DFT results

La8IrAs3Te4 (R-3m)
functional: r²SCAN+rVV10
plasma energy: 1.78 eV
RMS Fermi velocity: 2.73 ×10⁵ m/s
ρ_0 × λ: 49.9 ×10⁻¹⁶ Ω m²
minimum unscreened plasma frequency: 1.74 eV
highest plasma frequency ω_p in any direction: 1.86 eV
resistivity scaling figure of merit ρλ for the best axis: 46.0 ×10⁻¹⁶ Ω m²